Computed values

YB4 in No. 127, (1 1 1) face by DFT (r2SCAN) → surface energy γ 2.1 J/m^2
LaZn2NbN4 in No. 152 by an independent-particle absorption spectrum (r2SCAN, shifted to HSE06's gap) → calculated absorption onset relative to the band gap 0.44 eV, birefringence at a wavelength of 589 nm 0.009, optical constant n at 589 nm 2.76
DyAlB4 in No. 65 by DFT (r2SCAN) → shear elastic modulus 163 GPa, E-modulus 379 GPa
BeGa2GeP4 in No. 121, temperature: 300, mass of: Be, mass: 65.4 by Boltzmann equation in r2SCAN+rVV10, with Be's mass set to 65.4 → share of κ_lat due to interband phonon tunnelling at room temperature (r2SCAN, Boltzmann equation, mass substitution on one element) 0.44 %, 4-phonon to total scattering rate ratio τ_4ph⁻¹/τ_tot⁻¹ for heat-carrying modes with one element's mass rescaled (phonon BTE, r2SCAN, 300 K) 8.5 %, phonon MFP at 50% κ_L accumulation at room temperature from the r2SCAN BTE with the atomic mass of one element modified 415.8 nm, BTE-calculated LTC along the a axis at room temperature using r2SCAN with one element assigned a different mass 64.51 W m⁻¹ K⁻¹, κ_l,b (300 K, BTE, r2SCAN, mass substitution on one element) 64.51 W m⁻¹ K⁻¹, c-axis lattice thermal conductivity at room temperature from the Boltzmann transport equation in r2SCAN with the atomic mass of one element altered 63.66 W m⁻¹ K⁻¹